Q: What does DFT-HSE06 give for CaMgGe (calcium magnesium germanide) in P4/nmm?
A: The computed band gap is 0.50 eV.

Task: estimate the DFT-r2SCAN result for the (10-10) face of Sr₂MgNiIn₆ intermetallic in P-3m1 (thickness t = 17.9 Å).
Answer: work function 3.45 eV

Task: estimate the DFT-HSE06 result for Hg substituting for Ga (site 1 of 3) in Sr2Au3CuGa4 in C222 (1 in 12).
Answer: density of states within about 0.4 eV of the Fermi level 0.364 states/eV per atom

Task: estimate the rev-vdW-DF2 result for ordered Sn₁.₅Ge₀.₅O₃ in R3.
Answer: median energy of the optical transitions 6.065 eV and energy of mixing from Sn2O3 and Ge2O3 in the R-3 structure 39.42 meV/atom

Task: estimate the DFT-HSE06 result for a (100)-oriented ordered In₀.₈Ga₀.₂As₀.₈Sb₀.₂ surface in Imm2 (thickness t = 8.6 Å).
Answer: computed smallest direct gap 1.197 eV

Q: What does PET-OMAD-S (machine-learned potential) give for Ag6ZnGa5 in C2/m?
A: The bulk modulus is 90 GPa.

Task: estimate the DFT-HSE06 result for a thin (100)-oriented layer of MgHfBi intermetallic (~11 Å slab cut parallel to {110} of the tetragonal parent structure, with Hg occupying the outermost Mg sites).
Answer: density of states within about 0.2 eV of the Fermi level 0.290 states/eV per atom

Task: estimate the DFT-PBEsol result for ordered AlP₀.₂₅As₀.₂₅Sb₀.₅ in P3m1.
Answer: computed widest gap near the Fermi level 0.306 eV and computed gap between filled and empty levels 0.306 eV

Task: estimate the r2SCAN+rVV10+SOC result for Hf replacing Ba (HfBa) in Ba₂LaTaO₆ (barium lanthanum tantalum oxide) in R-3 (substituted fraction x = 1/8).
Answer: substitution energy 3.84 eV

Task: estimate the DFT-HSE06 result for the (100) face of Pt₂PdB (platinum palladium boride) in Cmcm (thickness t = 6.7 Å) (remark: doubtful: it includes the strain energy of another functional's geometry).
Answer: surface energy 1.48 J/m²

Task: estimate the SevenNet-0 (machine-learned potential) result for a neutral vacant Ag site (VAg) in AgCu₉ intermetallic in Pmmm (copper-rich, 40 atoms/cell).
Answer: formation energy 1.03 eV

Q: What does DFT-PBEsol give for a (11-20)-oriented ordered Ba₀.₅Sr₀.₂₅Ca₀.₂₅ surface in R3m (thickness t = 6.2 Å) (remark: doubtful: the cells may differ in a second way, such as a distortion that only some of them made, so their differences needn't come from the stated change)?
A: The density of states within about 0.2 eV of the Fermi level is 1.693 states/eV per atom.